DFT results

HfAl (space group Cmcm), aluminum antisite on the hafnium site (Al_Hf) by PBEsol + defect scattering theory (remark: not checked against measurements) => residual resistivity in the dilute limit (averaged over directions) 31.7 μΩ cm per at.%
gaseous PtI3, name: platinum triiodide by r2SCAN-D4//ωB97X-D3(BJ) (remark: not checked against measurements; a ground state's spin is unsure) => adiabatic ionization energy (the cation is rearranged) 8.73 eV
a-InGaZnO4 model prepared by cooling at 3 K/ps, O atom (bonded to 3 In and 1 Zn; 2.52 Å from the defect) at interstitial H (charge -1; as H on metal; nearest metals Zn at 1.8 Å, In at 2.0 Å, Zn at 2.1 Å, Ga at 3.1 Å and Ga at 3.4 Å) by r2SCAN (remark: not checked against measurements; a learned potential made the glass; usually not the lowest form at this charge; includes a lasting rearrangement of the glass; without the cell's charged background, about 0.2 eV higher per unit of positive charge; with the core hole its sign may differ) => initial-state O 1s binding-energy shift (relative to its element's mean in the defect-free film) -0.15 eV, initial-state O 1s binding-energy shift (relative to the same atom without the defect) -0.28 eV
thermal atomic layer deposition of rhodium on Rh(111) from rhodium acetylacetonate (Rh(acac)3) and Al(CH3)3, doses: 10 Pa for 2 s then 100 Pa for 10 s, with 5 s purges, acac: acetylacetonate by a mean-field microkinetic model on rev-vdW-DF2 (worse than guessing on published processes) (remark: this model missed its lab check; the model has no sink for the precursor's carbon, so any that stays limits growth; saturation is unsure, as dense layers rebuild the surface; no growth of Rh, with solid C favoured; that may be false, as this functional puts deposition too far uphill) => net Rh growth per cycle (200 °C) 0.00 atoms/nm²
aqueous conversion of [Ga(C2H7NO)(H2O)4]³⁺ (octahedral, singlet, ligand bound by 1 alcohol OH and 1 amine N, protonated at coordinated alcohol O) to [Ga(C2H7NO)(H2O)5]³⁺ (octahedral, singlet, ligand bound by 1 amine N, protonated at alcohol O), balanced by liquid water; ligand, in any protonation state: ethanolamine by LC-ωPBE-D3(BJ)/SMD//B3LYP-D4 with no outer waters (remark: not checked against measurements) => standard Gibbs energy change at 25 °C 19.4 kJ/mol
bare RuAl(110) surface, surface Ru atom (bonded to 6 Al and 4 Ru, and to Cl of the adsorbate; 0.2 Å above the adsorbate-free surface's top heavy atom; one of 4 alike) beside intact adsorbed NbCl5, at a coverage of 1.00/nm² by RPBE ΔSCF on r2SCAN+rVV10 geometries (remark: its lab check passed, but had no case like this; at best metastable, as a reacted form is lower) => core-level Ru 3d5/2 binding-energy shift (relative to the substrate's own line) 0.26 eV
gaseous AlH(NHMe), name: hydrido(methylamido)aluminium by ωB97M-V without VV10//ωB97X-D3(BJ) (remark: not checked against measurements) => mean static electronic polarizability 9.24 Å³
Mo(CO)6 adsorbed on Mo(110) precovered with 9.1 O per nm², 1.75 nm² cell by optB88-vdW//rev-vdW-DF2 (remark: the same calculation in rev-vdW-DF2 missed its lab check on clean surfaces) => adsorption energy (negative if bound) -3.01 eV, change in adsorption energy from the clean surface (positive if weaker) 1.40 eV